At the DFT (r2SCAN) level, the Au$_{11}$Mn$_{3}$(111) surface [C2/m, #12] shows a γ$_{surf}$ of 1.2 J m-2.
According to DFT (r2SCAN), the PtRh$_{4}$Sr$_{2}$B$_{4}$(010) surface [Fmmm, #69] has a γ$_{surf}$ of 1.3 J m-2.
According to DFT (r2SCAN), the (10-12) surface of BaAgAs [P63/mmc] has a γ$_{surf}$ of 0.6 J m-2.
At the DFT (r2SCAN) level, the In$_{8}$Pd$_{6}$Li(321) surface [Pm-3m, #221] shows a γ$_{surf}$ of 0.9 J m-2.
According to DFT (r2SCAN), the (10-10) surface of Li6ZnGe2 [P3m1] has a γ$_{surf}$ of 0.5 J m-2.
At the DFT (r2SCAN) level, the (010) surface of PuNbO4 [C2/c] shows a γ$_{surf}$ of 0.7 J m-2.
According to DFT (r2SCAN), the GaGeO$_{3}$(10-11) surface [P-31m, #162] has a γ$_{surf}$ of 1.1 J m-2.
At the DFT (r2SCAN) level, the UCa$_{2}$SrN$_{4}$(110) surface [Fmm2, #42] shows a γ$_{surf}$ of 1.6 J m-2.
At the DFT (r2SCAN) level, the V$_{5}$B$_{6}$(111) surface [Cmmm, #65] shows a γ$_{surf}$ of 3.3 J m-2.
At the r2SCAN+rVV10 level, the spinel Sc$_{2}$ZnS$_{4}$(310) surface shows a γ$_{surf}$ of 0.9 J m-2.
At the DFT (r2SCAN) level, the Na$_{2}$Cs$_{2}$B$_{10}$O$_{17}$(100) surface [C2/c, #15] shows a γ$_{surf}$ of 0.4 J m-2.
According to r2SCAN+rVV10, the Mg$_{4}$RbAs$_{2}$P(001) surface [P4/mmm, #123] (remark: may be polar) has a γ$_{surf}$ of 0.9 J m-2.